Simulation summary

GaAl2P2As (I4mm, No. 107) | MACE-MPA-0 (machine-learned potential) | elastic stiffness constant C44 37.43 GPa | ν_VRH 0.291 | longitudinal sound velocity v_l (polycrystalline) 6.088 km/s | polycrystalline transverse sound velocity 3.303 km/s | elastic-constant Debye temperature T_D 425.6 K
Al2CrNb3Si2 (P3m1, No. 156) | PET-OMat-S (machine-learned potential) | elastic stiffness constant C44 123.9 GPa | ν_VRH 0.310 | longitudinal sound velocity v_l (polycrystalline) 6.256 km/s | polycrystalline transverse sound velocity 3.285 km/s | elastic-constant Debye temperature T_D 425.3 K
Ir3MoTi4 (I4/mmm, No. 139), on the lattice of Hf4MoIr3 | PET-OMat-S (machine-learned potential) | elastic stiffness constant C44 50.24 GPa | ν_VRH 0.305 | longitudinal sound velocity v_l (polycrystalline) 4.201 km/s | polycrystalline transverse sound velocity 2.224 km/s | elastic-constant Debye temperature T_D 284.6 K
CsClF6 (R-3m, No. 166) | SevenNet-0 (machine-learned potential) | elastic stiffness constant C44 3.44 GPa | ν_VRH 0.340 | longitudinal sound velocity v_l (polycrystalline) 2.652 km/s | polycrystalline transverse sound velocity 1.307 km/s | elastic-constant Debye temperature T_D 161.2 K
CsGeBiI6 (P312, No. 149) | PET-OMAD-S (machine-learned potential) | elastic stiffness constant C44 4.01 GPa | ν_VRH 0.354 | longitudinal sound velocity v_l (polycrystalline) 1.684 km/s | polycrystalline transverse sound velocity 0.800 km/s | elastic-constant Debye temperature T_D 73.23 K
Ga2Ta5C3 (R-3m, No. 166) | PET-OMat-S (machine-learned potential) | elastic stiffness constant C44 142.2 GPa | ν_VRH 0.265 | longitudinal sound velocity v_l (polycrystalline) 5.253 km/s | polycrystalline transverse sound velocity 2.972 km/s | elastic-constant Debye temperature T_D 410.0 K
lutetium pyrogermanate (P4_32_12, No. 96) | MACE-MPA-0 (machine-learned potential) | elastic stiffness constant C44 50.86 GPa | ν_VRH 0.307 | longitudinal sound velocity v_l (polycrystalline) 5.653 km/s | polycrystalline transverse sound velocity 2.986 km/s | elastic-constant Debye temperature T_D 425.7 K
CuBi3SiSe7 (P6_3, No. 173) | PET-MAD-S 1.6+D3(BJ) (machine-learned potential) | elastic stiffness constant C44 19.80 GPa | ν_VRH 0.239 | longitudinal sound velocity v_l (polycrystalline) 2.755 km/s | polycrystalline transverse sound velocity 1.613 km/s | elastic-constant Debye temperature T_D 181.6 K
Hg3ZnSTe3 (R3m) | PBEsol | elastic stiffness constant C44 10.71 GPa | ν_VRH 0.355 | longitudinal sound velocity v_l (polycrystalline) 2.954 km/s | polycrystalline transverse sound velocity 1.399 km/s | elastic-constant Debye temperature T_D 150.4 K
Cs2RuF6 (P-3m1) | BLYP | elastic stiffness constant C44 6.74 GPa | highest spin magnetic moment among all atomic sites 1.474 μ_B | ν_VRH 0.338 | longitudinal sound velocity v_l (polycrystalline) 2.647 km/s | polycrystalline transverse sound velocity 1.309 km/s | elastic-constant Debye temperature T_D 160.3 K
Zn3Cd2S4Te (R3m, No. 160) | PET-OMAD-S (machine-learned potential) | elastic stiffness constant C44 15.35 GPa | ν_VRH 0.350 | longitudinal sound velocity v_l (polycrystalline) 4.213 km/s | polycrystalline transverse sound velocity 2.026 km/s | elastic-constant Debye temperature T_D 238.9 K
Al5PtFe4 (P4/mmm, No. 123) | MACE-MPA-0 (machine-learned potential) | elastic stiffness constant C44 123.8 GPa | ν_VRH 0.272 | longitudinal sound velocity v_l (polycrystalline) 5.931 km/s | polycrystalline transverse sound velocity 3.318 km/s | elastic-constant Debye temperature T_D 477.3 K
AlB2 (P6/mmm) | MACE-MPA-0 (machine-learned potential) | elastic stiffness constant C44 29.86 GPa | ν_VRH 0.369 | longitudinal sound velocity v_l (polycrystalline) 10.30 km/s | polycrystalline transverse sound velocity 4.696 km/s | elastic-constant Debye temperature T_D 775.3 K
Sn2PtCo2Pd (P3m1, No. 156) | PET-OMat-S (machine-learned potential) | elastic stiffness constant C44 21.62 GPa | ν_VRH 0.422 | longitudinal sound velocity v_l (polycrystalline) 3.821 km/s | polycrystalline transverse sound velocity 1.402 km/s | elastic-constant Debye temperature T_D 188.6 K
Rh4HfLa2Ge3 (P-4m2, No. 115) | MACE-MPA-0 (machine-learned potential) | elastic stiffness constant C44 34.48 GPa | ν_VRH 0.361 | longitudinal sound velocity v_l (polycrystalline) 4.190 km/s | polycrystalline transverse sound velocity 1.952 km/s | elastic-constant Debye temperature T_D 242.8 K
Mg3AlB8 (P6/mmm) | PET-MAD-S 1.6 (machine-learned potential) | elastic stiffness constant C44 71.31 GPa | ν_VRH 0.163 | longitudinal sound velocity v_l (polycrystalline) 10.07 km/s | polycrystalline transverse sound velocity 6.390 km/s | elastic-constant Debye temperature T_D 1004 K